DFT results

MgZn3Se2Te2 (P3m1), (0001)-plane biaxial strain: -3.6% / r2SCAN / mean atomic volume 25.4 A^3/atom
In3Ga2AsSb4 (R3m), under uniaxial strain of -1.5% in the [0001] direction / PET-OMAD-S (machine-learned potential) / mean atomic volume 30.6 A^3/atom